With r²SCAN+rVV10, we obtain for SiO0.8N0.8 glass (remark: a learned potential made the glass) a density ρ of 2.691 g/cm3, a tensile modulus of 160 GPa, a mean cationic coordination number ⟨CN⟩ of 3.98, a bond length (mean) of 1.690 Å and a formation energy per atom of -1.89 eV atom⁻¹.